Computed values

Within a calculation of the electrons' pair interaction (RPA screening on LDA's bands, with Morel-Anderson retardation), orthorhombic Y3Zr2Sn2Sb (yttrium zirconium tin antimonide) in #63 is found to have a μ* (ħω_ph = 25 meV) of 0.15.